Computed values

H-passivated Ge(001)-(2×1), reaction GeH4(g) + H* → GeH3* + H2(g) (exchange with a surface group; the molecule's Ge atom gives one of its own H atoms to the leaving group, and takes the surface's) at a surface Sn atom next to Ge, surface cell area 2.56 nm² | ωB97M-V//r²SCAN+rVV10 with a CCSD(T) cluster correction (remark: not checked against measurements) | adsorption energy before reaction (negative if bound): -0.27 eV
CHOH* on Ru(10-15) with C5H5 preadsorbed at 1.8 nm⁻², 1.69 nm² surface supercell | rev-vdW-DF2 (remark: this method missed its lab check on clean surfaces) | formation energy (against CH4(g), H2O(g) and H2(g)): 0.79 eV
a-GaZnO (Ga:Zn = 2:1), Ga atom (bonded to 4 O; 3.88 Å from the defect) at interstitial H (charge -1; as a hydroxyl; nearest metals Ga at 2.4 Å, Zn at 2.6 Å, Zn at 2.7 Å, Zn at 3.1 Å and Ga at 3.2 Å) | r2SCAN (remark: such values missed their lab check; a learned potential made the glass; metals trap two of the electrons) | quadrupole coupling C_Q of ⁷¹Ga: -7.1 MHz | field-gradient asymmetry η: 0.43
hydroxylated monoclinic HfO2(-111), with 2.3 terminal OH and 2.3 bridging OH per nm², band of the antisymmetric Hf-O stretch of O bonded to three Hf and Mo (mixed with the Mo-O stretch of OH bonded to Hf and Mo; the 3rd highest in wavenumber of 3 such; one mode per cell) at the reacting site after the step O-MoF5* + H2O → O-MoF4(OH)* + HF (earlier: MoF6 binds at O-H and loses F as HF), 1.3 nm² cell | r²SCAN+rVV10 (remark: other bonds also changed, which the equation doesn't show; the product may have lower forms) | mean length of the stretching bonds: 2.279 Å | Cartesian force constant between the bond's two atoms (along the bond): 1.4 eV/Å²
CH3C(CH3)NCHCH adsorbed on Al-terminated Ni2Al3(10-11) | r²SCAN+rVV10//rev-vdW-DF2 (remark: the same calculation in rev-vdW-DF2 missed its lab check) | formation energy (against CH4(g), NH3(g) and H2(g)): 4.37 eV
Re in P63/mmc, free-standing 0.56 nm diameter [10-10] nanowire, 8 atoms per repeat, 300 K, current along the wire | r2SCAN (remark: not checked against measurements) | ballistic conductance (Fermi level shifted by -0.2 eV): 3.40 G₀ | ballistic conductance (Fermi level shifted by -0.1 eV): 2.64 G₀ | ballistic conductance (Fermi level shifted by +0.1 eV): 5.35 G₀ | ballistic conductance (Fermi level shifted by +0.2 eV): 4.27 G₀
protolytic elimination of H<sub>2</sub> from SiHCl<sub>2</sub>N(CH<sub>3</sub>)<sub>2</sub> + HCl to form SiCl<sub>3</sub>N(CH<sub>3</sub>)<sub>2</sub> in the gas phase | ωB97M-V//ωB97X-D3(BJ) | Eckart tunneling factor at the highest transition state (100 °C): 1.5 | Eckart tunneling factor at the highest transition state (200 °C): 1.3 | Eckart tunneling factor at the highest transition state (300 °C): 1.2 | Eckart tunneling factor at the highest transition state (400 °C): 1.1
surface reaction SiH<sub>3</sub>Cl_ad → SiH<sub>3</sub>_ad + Cl_ad on Si-terminated MoSi<sub>2</sub>(112) (tetragonal phase) in the presence of 6.5 coadsorbed Br per nm², 1.24 nm² surface supercell | harmonic transition-state theory on r²SCAN+rVV10//rev-vdW-DF2 (remark: the same calculation in rev-vdW-DF2 missed its lab check on clean surfaces' barriers; the surface itself rearranges; the layer has a lower arrangement that the search missed; the barrier may be too high, as the path starts above the reactants' lowest state; the layer rearranges into a higher form than its reference, and a lower one may exist) | log10 of the forward rate constant in s⁻¹ (200 °C): -11.5 | log10 of the forward rate constant in s⁻¹ (300 °C): -7.4 | log10 of the forward rate constant in s⁻¹ (400 °C): -4.5
ferroelectric lithium tantalate in R3c, vanadium dopant on a tantalum site | HSE06 (remark: a less sure level; less sure for a partly filled d or f shell; a charge may not be stable; the carriers may be the host's own; the host's gap is unsure; this method missed its lab check) | transition level above valence band (+4/+3): 1.05 eV | transition level below conduction band (+4/+3): 4.38 eV | transition level above valence band (+3/+2): 1.25 eV | transition level below conduction band (+3/+2): 4.17 eV
Si2H6 adsorbed on Co/Si-terminated CoSi(100) precovered with 3.2 Me-amd per nm², 1.56 nm² cell, Me-amd: N,N'-dimethylacetamidinate | optB88-vdW//rev-vdW-DF2 (remark: the same calculation in rev-vdW-DF2 missed its lab check on clean surfaces; it may split as it lands; an adsorbed state may be short-lived; the layer has a lower arrangement that the search missed; the clean surface's cell may differ in width) | change in adsorption energy from the clean surface (positive if weaker): 1.25 eV
α-cristobalite SiO2(101) with 4.9 single silanols per nm², band of the O-C stretch of CH3 bonded to O (the 2nd highest in wavenumber of 3 such; one mode per cell) at the reacting site before the step O-Hf(OMe)3* → O-HfH(OMe)2* + H2C=O (earlier: Hf(OMe)4 monomer binds at O-H and loses OMe as MeOH), 1.6 nm² cell | PBEsol (remark: not checked against measurements; rough, from few k-points) | infrared intensity (per cell, summed over both in-plane directions): 210 km/mol
aqueous reaction H10F2N4Si4 (SMILES F[Si]1(F)N[SiH2]N[SiH2]N[SiH2]N1) + H3PO4 → SiF2(OP(O)(OH)2)(NHSiH2NHSiH2NHSiH2NH2), purely implicit solvation in pure water, undissociated molecules at 1 M | ωB97M-V/SMD//B3LYP-D4 (remark: checked against only a few measurements) | Gibbs energy of reaction at 25 °C: -36.3 kJ/mol | electronic energy of reaction: -99.2 kJ/mol
S absorbed interstitially just under the (111) surface of Pt, 2.1 × 10¹⁴ S atoms/cm², most stable position in the 2.15–4.3 Å depth range | BEEF-vdW on rescaled rev-vdW-DF2 geometries (remark: the same calculation in rev-vdW-DF2 missed its lab check on pure metals; in this small cell a structure with slid planes lies lower) | absorption energy (S taken from gaseous H2S minus H2, negative if exothermic): 2.14 eV | energy relative to S on the surface: 3.93 eV
In–P bond cleavage in In(OH)<sub>2</sub>(H<sub>2</sub>O)-PH<sub>2</sub> (a cluster model of InP) by OH⁻ in aqueous solution, with 4 extra water molecules treated explicitly, 1 mol L⁻¹ etchant, via hydrolysis | ωB97M-V/SMD//B3LYP-D4 (remark: this method missed its lab check; includes the metal's uptake of water; the metal may hold too few waters) | Gibbs energy of the reactant complex relative to the separated reactants (25 °C): -39.6 kJ/mol | Gibbs energy of the first transition state relative to the separated reactants (In-P breaks, 25 °C): 60.5 kJ/mol | Gibbs energy of the intermediate relative to the separated reactants (with the bond broken and no new group other than water on the metal, 25 °C): 50.3 kJ/mol | Gibbs energy of the second transition state relative to the separated reactants (H transfer, 25 °C): 57.7 kJ/mol | Gibbs energy of the product complex relative to the separated reactants (25 °C): -11.1 kJ/mol
amorphous In-Ga-Zn oxide (In:Ga:Zn = 2:1:1), O atom (bonded to 2 In, 1 Ga and 1 Zn; to 3 In without the defect; 2.45 Å from the defect) at interstitial H (charge -1; as H on metal; nearest metals In at 1.8 Å, In at 1.9 Å, Zn at 2.7 Å, Zn at 3.0 Å and In at 3.2 Å) | r2SCAN (remark: such values missed their lab check; a learned potential made the glass; usually not the lowest form at this charge) | quadrupole coupling C_Q of ¹⁷O: 3.28 MHz | field-gradient asymmetry η: 0.63
Ta<sub>3</sub>N<sub>5</sub> in the amorphous state, reaction Ta-N + NH3 → Ta-NH2 + H-N of one molecule with one Ta-N bond, attack on the Ta of an TaN5 unit at one 1.97 Å bond chosen for a low saddle point, leaving N shared by 3 Ta at 100° and 135° to that bond | PBE0-D3(BJ) on r²SCAN+rVV10 geometries (remark: a learned potential made the glass; the attacked bond doesn't fully break) | calculated gap of the cell at Γ (at the transition state): 2.70 eV | calculated gap of the cell at Γ (in the product): 2.70 eV